With LDA, we obtain for B4TaZr (P6/mmm) a density of states within about 0.4 eV of the Fermi level of 0.230 states/eV per atom.
With PBEsol+D3(BJ), we obtain for a (11-20)-oriented surface of ordered InP0.5Sb0.5 (R3m) (film thickness 4.4 Å) an ionization potential of 5.01 eV.
With PW91, we obtain for Ge substituting for Si in orthorhombic PtSi (Pnma) (25% Ge) a density of states within about 0.4 eV of the Fermi level of 0.263 states/eV per atom.
Calculations on a neutral selenium monovacancy (site 2 of 3) in MoSSe3Ta (P3m1) (24-atom simulation cell, with respect to the elemental phases) with PBE+D3(BJ) yield a formation energy of 2.57 eV.